DFT results

With optB88-vdW//r2SCAN+rVV10, we obtain for the reaction O-H* + Hf(NMe2)4 → O-Hf(NMe2)3* + HNMe2 (Hf(NMe2)4 = tetrakis(dimethylamido)hafnium) at a full inhibitor layer of dichlorodimethylsilane (bound by SiMe2Cl2 + H* → SiC2H6Cl* + HCl; 3.3 per nm²) on amorphous HfO2 with 6.7 OH per nm² (1.19 nm² cell) (remark: not checked against measurements; a surface atom is drawn up, over an unknown barrier; one patch of a glass that a learned potential made) a reaction energy with the products still adsorbed, referenced to the separated reactants of 0.46 eV and a ΔE_r for non-interacting reactants going to non-interacting products of 0.92 eV.
With optB88-vdW//r2SCAN+rVV10, we obtain for the reaction Cl* + Hf(MeCp)2Me(OMe) → Me* + Hf(MeCp)2Cl(OMe) (Hf(MeCp)2Me(OMe) = methoxo(methyl)bis(methylcyclopentadienyl)hafnium) on α-cristobalite SiO2(101) with 4.9 Cl per nm² (1.63 nm² cell) (remark: not checked against measurements) a reaction energy with the products still adsorbed, referenced to the separated reactants of -2.04 eV, a ΔE_r for non-interacting reactants going to non-interacting products of -1.28 eV and an energy required to desorb the gaseous product of 0.76 eV.
With rev-vdW-DF2//r2SCAN+rVV10, we obtain for the reaction Hf(MeCp)2Me2 → C14H19Hf* + H* (by C-H scission, with the H going to the surface's N; Hf(MeCp)2Me2 = dimethylbis(methylcyclopentadienyl)hafnium) on pristine (100) surface of TiN (simulation cell cross-section 1.78 nm²) (remark: not checked against measurements) a reaction energy with the products still adsorbed, referenced to the separated reactants of 0.05 eV.
With r2SCAN+rVV10, we obtain for the reaction Hf(NMe2)4 → C8H23HfN4* + H* (by C-H scission; Hf(NMe2)4 = tetrakis(dimethylamido)hafnium) at a full inhibitor layer of phenol (bound by phenol → C6H5O* + ½ H2; 2.7 per nm²) on bare W(110) surface (simulation cell cross-section 1.48 nm²) (remark: not checked against measurements; a product has no bond to the surface, and might desorb) a reaction energy with the products still adsorbed, referenced to the separated reactants of -0.24 eV.
Calculations on the reaction Ru(PhEt)(Et-chd) → Ru(PhEt)* + Et-chd (Ru(PhEt)(Et-chd) = (1-ethyl-1,4-cyclohexadiene)(ethylbenzene)ruthenium) on amorphous Al2O3 with 7.2 F per nm² (1.11 nm² cell) with optB88-vdW//r2SCAN+rVV10 (remark: not checked against measurements; one patch of a glass that a learned potential made; the slab has a lower form) yield a reaction energy with the products still adsorbed, referenced to the separated reactants of 0.12 eV, a ΔE_r for non-interacting reactants going to non-interacting products of 0.79 eV and an energy required to desorb the gaseous product of 0.67 eV.
With optB88-vdW//r2SCAN+rVV10, we obtain for the reaction Ru(tmm)(CO)3 → Ru(tmm)(CO)2* + CO (Ru(tmm)(CO)3 = tricarbonyl(trimethylenemethane)ruthenium) at a full inhibitor layer of butylphosphonic acid (bound by BuPO3H2 + OH* → PC4H10O3* + H2O; 3.4 per nm²) on amorphous MoO3, OH coverage 4.1 nm⁻² (native MoOx model) (simulation cell cross-section 1.46 nm²) (remark: not checked against measurements; a structure isn't fully relaxed; one patch of a glass that a learned potential made) a ΔE_r for non-interacting reactants going to non-interacting products of 1.17 eV.
Calculations on the reaction RuCp2 → C10H9Ru* + H* (by C-H scission; RuCp2 = bis(cyclopentadienyl)ruthenium) on Ru(0001), with a full layer of H in fcc hollows (1.01 nm² cell) with rev-vdW-DF2//r2SCAN+rVV10 (remark: not checked against measurements) yield a ΔE_rxn (separated reactants → adsorbed products, surface annealed) of 0.70 eV.
With optB88-vdW//r2SCAN+rVV10, we obtain for the reaction O-H* + MoO2(acac)2 → O-MoO2(acac)* + Hacac (MoO2(acac)2 = bis(acetylacetonato)dioxomolybdenum) on native copper oxide modeled as Cu2O(100) with 5.6 bridging OH nm⁻² (simulation cell cross-section 1.43 nm²) (remark: not checked against measurements; a structure isn't fully relaxed) a reaction energy with the products still adsorbed, referenced to the separated reactants of -1.22 eV and an energy required to desorb the gaseous product of 0.48 eV.
With optB88-vdW//r2SCAN+rVV10, we obtain for the reaction [C8H17O3P]H* + MoO2Cl2 → [C8H17O3P]MoOCl2(OH)* at a full inhibitor layer of octylphosphonic acid (bound by OctPO3H2 → PC8H18O3* + ½ H2; 5.9 per nm²), less one molecule per cell, on bare Mo(110) surface (simulation cell cross-section 1.54 nm²) (remark: not checked against measurements; other bonds change too; the reference layer relaxed to a lower form) a reaction energy with the products still adsorbed, referenced to the separated reactants of -0.45 eV.
With HSE06-D3(BJ)//r2SCAN+rVV10, we obtain for the reaction Ru(EtCp)* + H2 → RuH(EtCp)* + H* (with that H on an atom that held the fragment) on hydroxylated monoclinic ZrO2(-111), with 4.5 bridging OH per nm², carrying the product of O-H* + Ru(EtCp)(dmpd) → O-Ru(EtCp)* + Hdmpd (simulation cell cross-section 1.33 nm²) (remark: not checked against measurements; the reference surface relaxed to a lower form; the surface rearranged as it relaxed) a reaction energy with the products still adsorbed, referenced to the separated reactants of -0.99 eV.
Calculations on the reaction C2H5O* + H2O → EtOH + OH* at a full inhibitor layer of ethanol (bound by EtOH → C2H5O* + H*; 5.1 per nm²) on bare C54-TiSi2(001) (1.57 nm² cell) with r2SCAN+rVV10 (remark: this method missed its lab check on layers' densities and losses; other bonds change too; the reference surface relaxed to a lower form; the slab has a lower form; the surface rearranged as it relaxed) yield a reaction energy with the products still adsorbed, referenced to the separated reactants of -0.62 eV, a ΔE_r for non-interacting reactants going to non-interacting products of 0.47 eV and an energy required to desorb the gaseous product of 1.09 eV.
Calculations on the reaction C4H10O3P* + H* → C4H10 + HO3P* at a full inhibitor layer of butylphosphonic acid (bound by BuPO3H2 + OH* → PC4H10O3* + H2O; 1.4 per nm²) on amorphous WO3 with 4.1 × 10¹⁴ OH/cm² (model of W native oxide) (simulation cell cross-section 1.46 nm²) with r2SCAN+rVV10 (remark: this method missed its lab check on layers' densities and losses; one patch of a glass that a learned potential made; other bonds change too) yield a ΔE_r (products adsorbed on the surface) of 0.73 eV, a reaction energy to the separated products of 1.13 eV and an energy required to desorb the gaseous product of 0.39 eV.